1. tetragonal NbP(110) surface in I41md, 4.7 Å thick: rSCAN (remark: doubtful: it includes the strain energy of another functional's geometry) surface formation energy 2.1 J/m²
2. Na6SbBi in P-6m2, (11-20) surface, 8.1 Å film: GGA-PBE surface formation energy 0.4 J/m²
3. monoclinic W2MoSiGe5(001) surface in C2, 20.2 Å thick: SevenNet-0 (machine-learned potential) surface formation energy 0.7 J/m²
4. orthorhombic TiS2(100) surface in Pca21, 12.2 Å thick: PET-MAD-S 1.6 (machine-learned potential) surface formation energy 0.8 J/m²
5. rhombohedral SnCdSeTe(11-20) surface in R3m, 6.5 Å thick: PET-MAD-S 1.6 (machine-learned potential) surface formation energy 0.2 J/m²
6. tetragonal NbS2(100) surface in P42/mnm, 9.0 Å thick: DFT-LDA (remark: doubtful: it includes the strain energy of another functional's geometry) surface formation energy 0.8 J/m²
7. orthorhombic In5P3Sb2(100) surface in Imm2, 4.3 Å thick: PBEsol+D3(BJ) (remark: doubtful: it includes the strain energy of another functional's geometry) surface formation energy 0.7 J/m²
8. NiCuAl2 in P4/mmm, (110) surface, 10.4 Å film: revPBE (remark: doubtful: it includes the strain energy of another functional's geometry) surface formation energy 1.1 J/m²
9. rhombohedral InAlO3(11-20) surface in R3c, 7.8 Å thick: MACE-MPA-0+D3(BJ) (machine-learned potential) surface formation energy 1.6 J/m²
10. monoclinic In2AlP3(010) surface in Cc, 12.2 Å thick: GGA-PBEsol surface formation energy 0.8 J/m²
11. orthorhombic In2AsSb(100) surface in Pmn21, 6.8 Å thick: PET-OMat-S (machine-learned potential) surface formation energy 0.4 J/m²
12. CoNiCu in P3m1, (11-20) surface, 5.0 Å film: EAM (force field) surface formation energy 2.0 J/m²
13. trigonal TaNbC2(10-10) surface in P-3m1, 10.8 Å thick: GGA-PBEsol surface formation energy 2.2 J/m²
14. zinc-blende CdS in F-43m, (110) surface, 12.4 Å film: SCAN (remark: doubtful: it includes the strain energy of another functional's geometry) surface formation energy 0.5 J/m²
15. monoclinic AlBNAs(010) surface in Cm, 5.3 Å thick: DFT-LDA (remark: doubtful: it includes the strain energy of another functional's geometry) surface formation energy 0.7 J/m²
16. rhombohedral Li4Ag2PbBi(11-20) surface in R3m, 9.4 Å thick: r²SCAN+SOC (remark: doubtful: it includes the strain energy of another functional's geometry) surface formation energy 0.5 J/m²
17. orthorhombic SrMgO2(001) surface in Pnma, 10.8 Å thick: rigid-ion Morse (force field) surface formation energy 1.1 J/m²
18. hexagonal ScAgGe(10-10) surface in P-62m, 9.8 Å thick: PET-MAD-S 1.6 (machine-learned potential) surface formation energy 1.5 J/m²
19. hexagonal ScAuGe(11-20) surface in P63mc, 4.3 Å thick: r²SCAN+SOC (remark: doubtful: it includes the strain energy of another functional's geometry) surface formation energy 1.3 J/m²
20. CuPt-ordered In2PAs(11-20) surface in R3m, 10.6 Å thick: PBE+D4 (remark: doubtful: it includes the strain energy of another functional's geometry) surface formation energy 0.7 J/m²
21. tetragonal YOCl(100) surface, 9.8 Å thick: DFT-LDA (remark: doubtful: it includes the strain energy of another functional's geometry) surface formation energy 1.1 J/m²
22. L10 NiCu(110) surface in P4/mmm, 10.5 Å thick: EAM (force field) surface formation energy 2.7 J/m²
23. rock-salt ScS(110) surface in Fm-3m, 14.6 Å thick: GGA-PBE (remark: doubtful: it includes the strain energy of another functional's geometry) surface formation energy 0.9 J/m²
24. hexagonal CrSi2(0001) surface in P6422, 6.3 Å thick: PET-OMAD-S+D3(BJ) (machine-learned potential) surface formation energy 2.8 J/m²